unmodified ruthenium (0001), ordered monolayer of the phosphonic acid C7H9O3P (R-PO(OH)2 → RPO3H* + ½ H2, R = benzyl), 3.17 × 10¹⁴ molecules/cm², 1 per cell by rev-vdW-DF2 -> average number of bonds anchoring the adsorbate to the surface 3 per molecule, average O–Ru bond length (molecule–surface) 2.26 Å